Calculated properties

DFT-r2SCAN run on CeFeAl3Si in P21/m finished: E_form = -0.34 eV atom⁻¹
DFT-r2SCAN run on YCa2P in Pnma, no spin finished: E_form = -0.72 eV atom⁻¹
r²SCAN+rVV10 run on Li2CrNb2S6 in P-3m1 finished: E_form = -1.36 eV atom⁻¹
DFT-r2SCAN run on W2CuO6 in R32 finished: E_form = -1.94 eV atom⁻¹
DFT-r2SCAN run on AlSrBa2N3 in P2_1/m, no spin finished: E_form = -0.89 eV atom⁻¹
DFT-r2SCAN run on V8Fe13O32 in C2/m finished: E_form = -2.05 eV atom⁻¹
r²SCAN+rVV10 run on AuCu3Cs4Te14Se2 in P1 finished: E_form = -0.42 eV atom⁻¹
DFT-r2SCAN run on UNb3 in P4/nmm finished: E_form = 0.06 eV atom⁻¹
r²SCAN+rVV10 run on ReInS3 in P-1 finished: E_form = -0.64 eV atom⁻¹
DFT-r2SCAN run on Mo4Nb4Sr3Na2K3O24 in P4/mmm finished: E_form = -2.64 eV atom⁻¹
DFT-r2SCAN run on Ga2PdO3 in Pm finished: E_form = -1.67 eV atom⁻¹
DFT-r2SCAN run on K5Ga2O8N in P-62c finished: E_form = -1.58 eV atom⁻¹
DFT-r2SCAN run on NbOsO4 in I4_1md finished: E_form = -2.00 eV atom⁻¹
DFT-r2SCAN run on MgVCr2C2 in P63/mmc finished: E_form = -0.17 eV atom⁻¹
r²SCAN+U+rVV10 run on InMnAsO5 in P4/nmm finished: E_form = -1.69 eV atom⁻¹
DFT-r2SCAN run on PdCu4Nd2O8 in P4/mmm finished: E_form = -1.46 eV atom⁻¹
r²SCAN+U run on Tc3Cu2Sr3O10 in P-1 finished: E_form = -2.15 eV atom⁻¹
DFT-r2SCAN run on MgSmBa2N3 in P3m1 finished: E_form = -0.92 eV atom⁻¹
DFT-r2SCAN run on NbGe5 in P-1, no spin finished: E_form = -0.04 eV atom⁻¹
r²SCAN+U+rVV10 run on VSbO4Se in P2_1 finished: E_form = -1.73 eV atom⁻¹
DFT-r2SCAN run on GaW in C2/m finished: E_form = 0.02 eV atom⁻¹
DFT-r2SCAN run on Ta5ZrC2 in P-6m2 finished: E_form = -0.36 eV atom⁻¹
DFT-r2SCAN run on Mg4Bi2O9 in P-3c1 finished: E_form = -2.04 eV atom⁻¹
DFT-r2SCAN run on Ga3Co4Fe in P4/mmm finished: E_form = -0.20 eV atom⁻¹
DFT-r2SCAN run on CaPd2O2(SeO4) in P-1 finished: E_form = -1.27 eV atom⁻¹
r²SCAN+rVV10 run on Bi3Ba4KO in I4/mcm finished: E_form = -1.49 eV atom⁻¹
DFT-r2SCAN run on ZnNa2H2O in Cmc2_1 finished: E_form = -0.77 eV atom⁻¹
DFT-r2SCAN run on TiZrGe2N5 in Cmcm finished: E_form = -0.67 eV atom⁻¹
r²SCAN+U run on TiGe2O6 in Pbcn finished: E_form = -2.35 eV atom⁻¹
DFT-r2SCAN run on TaInN in Cmc2_1 finished: E_form = -0.85 eV atom⁻¹
DFT-r2SCAN run on Cr4FeNaS8 in Cm finished: E_form = -0.96 eV atom⁻¹
DFT-r2SCAN run on Ba7B38O6 in R-3 finished: E_form = -0.89 eV atom⁻¹